Simulation summary

crystal & symmetry & system & theory & remark & result \\
\hline
tetragonal Sn2AgPdLa & P4/nmm & - & r2SCAN+SOC & - & calculated energy gap 0.00 eV \\
orthorhombic PdRb2F3Cl & Amm2 & (110) facet, 5.3 Å film & DFT-r2SCAN & - & calculated minimum direct energy gap 1.829 eV \\
tetragonal ZnScMg2 & P4mm & (110) facet, 17.8 Å film & r2SCAN-L & doubtful: it includes the strain energy of another functional's geometry & surface energy per unit area 0.92 J m-2 \\
Y5HfP6 & C2/m & As substituting for P (site 1 of 2), 1 in 18 & MACE-MPA-0 (machine-learned potential) & - & energy of substitution 0.27 eV \\
orthorhombic Cu2GeSe3 & Cmc2_1 & (110) facet, 11.7 Å film & PBEsol+D3(BJ) & - & conduction band minimum below the vacuum level 4.39 eV \\
Fe3Ir & - & (100) film, about 8 Å thick ({0001} on the underlying hexagonal axes), with Mn for the outermost Fe & DFT-r2SCAN & - & DOS near E_F (about ±0.2 eV) 1.228 states/eV per atom; spin polarization near E_F 3.91 %; maximum spin magnetic moment on a single atom 3.382 μB \\
Sn2SSe & R3m & In substituting for Sn (next to 3 S), 1 in 14 & DFT-HSE06 & doubtful: it includes the strain energy of another functional's geometry & energy of substitution -0.02 eV \\
Cd9SnSe8 & Cm & middle pair & DFT-PBEsol & - & E_int of the pair (< 0 for attraction) -0.487 eV \\
monoclinic CdCu2SiS3Se & Cm & (010) facet, 11.6 Å film & DFT-PBEsol & - & calculated energy gap 1.36 eV \\
hexagonal GaCo2Hf & P6_3/mmc & neutral vacant Ga site, 32-atom cell, from the pure elements & PET-OMat-S (machine-learned potential) & - & defect formation energy 3.00 eV \\
monoclinic Zn3CdS2Se2 & Cm & (010) facet, 5.9 Å film & DFT-HSE06 & - & surface energy per unit area 0.41 J m-2 \\
hexagonal Pb3Zr5S & P6_3/mcm & S-site Se, 1 in 4 & DFT-r2SCAN & - & a-axis length 8.666 angstrom; unit-cell parameter c 6.077 angstrom; ⟨d_NN⟩ (dopant site, 6-fold coordination) 2.725 angstrom; change in average atomic volume 0.660 % \\
Y2Sc2In3N7 & C2/m & neutral Y vacancy, 42-atom cell & SOGGA11 & doubtful: the moment doesn't fit the electron count, so bands are partly filled on this k-mesh & cell spin magnetic moment 2.087 μB; maximum spin magnetic moment on a single atom 0.258 μB \\
monoclinic AgNCO & P2_1/m & isolated sheet, 1 layer & vdW-DF-C09 & - & directional harmonic mean hole mass ⟨1/m_h*⟩⁻¹ 1.087 m_0 \\
tetragonal RuHfSc4 & P4/mmm & (110) facet, 9.0 Å film & r2SCAN+SOC & - & calculated energy gap 0.00 eV \\
trigonal GaIrBaO6 & P312 & - & TM & doubtful: it includes the strain energy of another functional's geometry & ΔH_f -1.48 eV/atom \\
In6Ir4Ba & - & thin film exposing the (001) face, about 10 Å thick (on the ordered crystal's own axes), with Al for the outermost In & DFT-PBEsol & - & work function φ 3.89 eV \\
tetragonal Y2MgCa & P4mm & Ca-site W, 1 in 8 & optB86b-vdW & - & DOS near E_F (about ±0.4 eV) 1.249 states/eV per atom \\
trigonal AlSiCN & P3m1 & - & DFT-r2SCAN & - & elastic stiffness c44 127.9 GPa; polycrystalline Poisson's ratio ν (Hill average) 0.207; isotropic aggregate V_P 11.50 km s⁻¹; aggregate shear-wave velocity V_S 6.989 km s⁻¹; Debye temperature derived from elastic moduli 1054 K \\
trigonal TaSi2 & P3_212 & Si-site Ti, 1 in 18 & rev-vdW-DF2 & - & DOS near E_F (about ±0.4 eV) 0.333 states/eV per atom \\
hexagonal AlB2 & P6/mmm & Al-site Au, 12.5% Au & SOGGA & - & DOS near E_F (about ±0.4 eV) 0.153 states/eV per atom \\
tetragonal AlPdMg5 & P4/mmm & Mg-site In (14-fold site), 1 in 20 & BEEF-vdW & - & DOS near E_F (about ±0.4 eV) 0.343 states/eV per atom \\
tetragonal PdPt4Fe & P4/mmm & (110) facet, 7.7 Å film & HISS & - & work function φ 5.25 eV \\
monoclinic MnMg13 & C2/m & - & DFT-PBEsol & not the ground state & DOS near E_F (about ±0.4 eV) 0.493 states/eV per atom; spin polarization near E_F -22.45 %; maximum spin magnetic moment on a single atom 3.155 μB \\
pyroxene ZnCaGe2O6 & - & (001) facet, 5.2 Å film & DFT-HSE06 & - & calculated energy gap 4.02 eV \\
monoclinic Al3Ga2In3As8 & Cm & - & r2SCAN+D3(BJ) & - & calculated maximum gap around the Fermi energy 0.985 eV; calculated highest occupied to lowest unoccupied eigenvalue gap 0.985 eV \\
orthorhombic NbInO4 & Pnc2 & In-site Ge, 1 in 4 & PBEsol+DMFT & - & largest long-lived d-shell local moment in the paramagnetic state 0.182 μB; largest instantaneous d-shell moment m_inst 1.369 μB \\
Mg3SSe2 & Immm & (100) surface, 9.5 Å film & DFT-r2SCAN & - & VBM depth below vacuum 5.07 eV \\
Ca2PdIn & P4/mmm & (110) surface, 9.9 Å film & DFT-r2SCAN & - & DOS near E_F (about ±0.2 eV) 0.426 states/eV per atom \\
tetragonal Sn4CoFe & I422 & neutral Sn-on-Fe antisite defect, 24-atom cell & DFT-HSE06 & doubtful & cell spin magnetic moment 13.81 μB \\
cubic AlPtTa & F-43m & (110) facet, 14.9 Å film & WC & doubtful: it includes the strain energy of another functional's geometry & surface energy per unit area 2.72 J m-2 \\
Cr2Mg2O7 & - & thin film exposing the (110) face, about 15 Å thick (on the ordered crystal's own axes) & PBEsol+DMFT & - & calculated energy gap 0.00 eV \\